1. an isolated pair of neutral Mg and Nb atoms, lowest electronic state found, relative to the separate atoms: scalar-relativistic Hartree-Fock (remark: not checked against measurements) pair potential V(r) at r = 1.8 Å 5.810 eV, pair potential V(r) at r = 2 Å 2.998 eV, pair potential V(r) at r = 2.2 Å 1.550 eV, pair potential V(r) at r = 2.4 Å 0.852 eV, pair potential V(r) at r = 2.6 Å 0.394 eV
2. isolated neutral Cr–Rh diatomic system, lowest state found, E(AB) − E(A) − E(B): scalar-relativistic r2SCAN (remark: not checked against measurements) pair potential V(r) at r = 0.6 Å 985.4 eV, pair potential V(r) at r = 0.7 Å 537.5 eV, pair potential V(r) at r = 0.8 Å 302.6 eV, pair potential V(r) at r = 0.9 Å 176.7 eV, pair potential V(r) at r = 1 Å 105.1 eV, pair potential V(r) at r = 1.1 Å 62.28 eV
3. an isolated pair of neutral Ar and Bi atoms, lowest electronic state found, relative to the separate atoms: scalar-relativistic Hartree-Fock (remark: not checked against measurements; lacks spin-orbit coupling, which matters here) pair potential V(r) at r = 1.6 Å 23.80 eV, pair potential V(r) at r = 1.8 Å 12.49 eV, pair potential V(r) at r = 2 Å 7.037 eV, pair potential V(r) at r = 2.2 Å 4.400 eV, pair potential V(r) at r = 2.4 Å 2.962 eV, pair potential V(r) at r = 2.6 Å 1.766 eV
4. isolated neutral Ca–Te diatomic system, lowest state found, E(AB) − E(A) − E(B): scalar-relativistic Hartree-Fock (remark: not checked against measurements) pair potential V(r) at r = 1.2 Å 89.53 eV, pair potential V(r) at r = 1.3 Å 62.34 eV, pair potential V(r) at r = 1.4 Å 44.06 eV, pair potential V(r) at r = 1.5 Å 31.23 eV, pair potential V(r) at r = 1.6 Å 22.36 eV, pair potential V(r) at r = 1.8 Å 11.10 eV
5. isolated neutral B–S diatomic system, lowest state found, E(AB) − E(A) − E(B): scalar-relativistic Hartree-Fock (remark: not checked against measurements) pair potential V(r) at r = 0.07 Å 10368.6 eV, pair potential V(r) at r = 0.1 Å 6159.2 eV, pair potential V(r) at r = 0.125 Å 4336.2 eV, pair potential V(r) at r = 0.15 Å 3214.6 eV, pair potential V(r) at r = 0.2 Å 1963.6 eV, pair potential V(r) at r = 0.25 Å 1297.3 eV
6. isolated neutral V–Ni diatomic system, lowest state found, E(AB) − E(A) − E(B): scalar-relativistic MP2 (remark: not checked against measurements; far from CCSD(T), as second order isn't enough) pair potential V(r) at r = 1.2 Å 15.96 eV, pair potential V(r) at r = 1.3 Å 6.842 eV, pair potential V(r) at r = 1.4 Å 2.419 eV, pair potential V(r) at r = 1.5 Å 0.523 eV
7. isolated neutral Sn–Hf diatomic system, lowest state found, E(AB) − E(A) − E(B): scalar-relativistic MP2 (remark: not checked against measurements; lacks spin-orbit coupling, which matters here) pair potential V(r) at r = 1.1 Å 175.7 eV, pair potential V(r) at r = 1.2 Å 115.9 eV, pair potential V(r) at r = 1.3 Å 76.73 eV, pair potential V(r) at r = 1.4 Å 50.60 eV, pair potential V(r) at r = 1.5 Å 33.04 eV, pair potential V(r) at r = 1.6 Å 21.22 eV
8. isolated neutral Cr–Mo diatomic system, lowest state found, E(AB) − E(A) − E(B): scalar-relativistic PBE0 (remark: not checked against measurements) pair potential V(r) at r = 2 Å -0.883 eV
9. an isolated pair of neutral K and Rh atoms, lowest electronic state found, relative to the separate atoms: scalar-relativistic LDA (remark: not checked against measurements) pair potential V(r) at r = 0.6 Å 866.2 eV, pair potential V(r) at r = 0.7 Å 515.2 eV, pair potential V(r) at r = 0.8 Å 299.7 eV, pair potential V(r) at r = 0.9 Å 177.0 eV, pair potential V(r) at r = 1 Å 107.2 eV, pair potential V(r) at r = 1.1 Å 66.08 eV
10. isolated neutral As–Tc diatomic system, lowest state found, E(AB) − E(A) − E(B): scalar-relativistic PBE0 (remark: not checked against measurements) pair potential V(r) at r = 2.2 Å -2.668 eV
11. an isolated pair of neutral P and Ti atoms, lowest electronic state found, relative to the separate atoms: scalar-relativistic LDA (remark: not checked against measurements) pair potential V(r) at r = 0.45 Å 974.5 eV, pair potential V(r) at r = 0.5 Å 727.3 eV, pair potential V(r) at r = 0.6 Å 435.0 eV, pair potential V(r) at r = 0.7 Å 279.5 eV, pair potential V(r) at r = 0.8 Å 179.3 eV, pair potential V(r) at r = 0.9 Å 109.7 eV
12. isolated neutral Be–Ti diatomic system, lowest state found, E(AB) − E(A) − E(B): scalar-relativistic CCSD(T) (remark: not checked against measurements) pair potential V(r) at r = 0.3 Å 877.2 eV, pair potential V(r) at r = 0.35 Å 603.5 eV, pair potential V(r) at r = 0.4 Å 430.5 eV, pair potential V(r) at r = 0.45 Å 317.7 eV, pair potential V(r) at r = 0.5 Å 241.5 eV, pair potential V(r) at r = 0.6 Å 147.1 eV
13. isolated neutral He–Ga diatomic system, lowest state found, E(AB) − E(A) − E(B): scalar-relativistic ωB97M-V (remark: not checked against measurements) pair potential V(r) at r = 0.3 Å 523.8 eV, pair potential V(r) at r = 0.35 Å 357.3 eV, pair potential V(r) at r = 0.4 Å 254.7 eV, pair potential V(r) at r = 0.45 Å 188.3 eV, pair potential V(r) at r = 0.5 Å 142.9 eV, pair potential V(r) at r = 0.6 Å 85.86 eV
14. an isolated pair of neutral Ne and Cu atoms, lowest electronic state found, relative to the separate atoms: scalar-relativistic ωB97M-V (remark: not checked against measurements) pair potential V(r) at r = 0.15 Å 9821.8 eV, pair potential V(r) at r = 0.2 Å 5586.9 eV, pair potential V(r) at r = 0.25 Å 3527.9 eV, pair potential V(r) at r = 0.3 Å 2372.0 eV, pair potential V(r) at r = 0.35 Å 1593.0 eV, pair potential V(r) at r = 0.4 Å 1094.1 eV
15. isolated neutral Ge–Rb diatomic system, lowest state found, E(AB) − E(A) − E(B): scalar-relativistic r2SCAN (remark: not checked against measurements) pair potential V(r) at r = 2.2 Å 1.358 eV, pair potential V(r) at r = 2.4 Å -0.139 eV, pair potential V(r) at r = 2.6 Å -1.000 eV
16. isolated neutral Rb–Xe diatomic system, lowest state found, E(AB) − E(A) − E(B): scalar-relativistic r2SCAN (remark: not checked against measurements) pair potential V(r) at r = 2.2 Å 6.738 eV, pair potential V(r) at r = 2.4 Å 3.703 eV, pair potential V(r) at r = 2.6 Å 2.013 eV, pair potential V(r) at r = 2.8 Å 1.084 eV, pair potential V(r) at r = 3 Å 0.581 eV, pair potential V(r) at r = 3.25 Å 0.269 eV
17. isolated neutral Sc–Kr diatomic system, lowest state found, E(AB) − E(A) − E(B): scalar-relativistic r2SCAN (remark: not checked against measurements) pair potential V(r) at r = 3.25 Å 0.103 eV, pair potential V(r) at r = 3.5 Å 0.057 eV
18. an isolated pair of neutral Nb and Tl atoms, lowest electronic state found, relative to the separate atoms: scalar-relativistic PBE0 (remark: not checked against measurements; lacks spin-orbit coupling, which matters here) pair potential V(r) at r = 1.8 Å 10.95 eV, pair potential V(r) at r = 2 Å 4.119 eV, pair potential V(r) at r = 2.2 Å 0.682 eV, pair potential V(r) at r = 2.4 Å -0.871 eV, pair potential V(r) at r = 2.6 Å -1.464 eV
19. isolated neutral Br–Nb diatomic system, lowest state found, E(AB) − E(A) − E(B): scalar-relativistic MP2 (remark: not checked against measurements) pair potential V(r) at r = 1.5 Å 19.33 eV, pair potential V(r) at r = 1.6 Å 11.11 eV, pair potential V(r) at r = 2 Å -2.066 eV, pair potential V(r) at r = 2.2 Å -3.695 eV
20. isolated neutral Li–Cs diatomic system, lowest state found, E(AB) − E(A) − E(B): scalar-relativistic MP2 (remark: not checked against measurements) pair potential V(r) at r = 1.4 Å 13.37 eV, pair potential V(r) at r = 1.5 Å 9.720 eV, pair potential V(r) at r = 1.6 Å 7.115 eV, pair potential V(r) at r = 1.8 Å 3.946 eV, pair potential V(r) at r = 2.6 Å 0.342 eV, pair potential V(r) at r = 2.8 Å 0.015 eV
21. isolated neutral Te–W diatomic system, lowest state found, E(AB) − E(A) − E(B): scalar-relativistic ωB97M-V (remark: not checked against measurements) pair potential V(r) at r = 0.4 Å 8356.7 eV, pair potential V(r) at r = 0.45 Å 5775.0 eV, pair potential V(r) at r = 0.5 Å 4123.5 eV, pair potential V(r) at r = 0.6 Å 2256.4 eV, pair potential V(r) at r = 0.7 Å 1291.2 eV, pair potential V(r) at r = 0.8 Å 762.7 eV
22. isolated neutral Mn–Ba diatomic system, lowest state found, E(AB) − E(A) − E(B): scalar-relativistic MP2 (remark: not checked against measurements) pair potential V(r) at r = 0.4 Å 4081.6 eV, pair potential V(r) at r = 0.45 Å 2918.3 eV, pair potential V(r) at r = 0.5 Å 2085.6 eV, pair potential V(r) at r = 0.6 Å 1124.2 eV, pair potential V(r) at r = 0.7 Å 659.0 eV, pair potential V(r) at r = 0.8 Å 405.7 eV
23. isolated neutral He–O diatomic system, lowest state found, E(AB) − E(A) − E(B): scalar-relativistic LDA (remark: not checked against measurements) pair potential V(r) at r = 0.05 Å 3432.0 eV, pair potential V(r) at r = 0.07 Å 2214.3 eV, pair potential V(r) at r = 0.1 Å 1349.5 eV, pair potential V(r) at r = 0.125 Å 968.3 eV, pair potential V(r) at r = 0.15 Å 724.2 eV, pair potential V(r) at r = 0.2 Å 434.1 eV
24. isolated neutral O–Ag diatomic system, lowest state found, E(AB) − E(A) − E(B): scalar-relativistic LDA (remark: not checked against measurements) pair potential V(r) at r = 0.2 Å 7119.2 eV, pair potential V(r) at r = 0.25 Å 4414.1 eV, pair potential V(r) at r = 0.3 Å 2874.9 eV, pair potential V(r) at r = 0.35 Å 1965.9 eV, pair potential V(r) at r = 0.4 Å 1402.5 eV, pair potential V(r) at r = 0.45 Å 1026.7 eV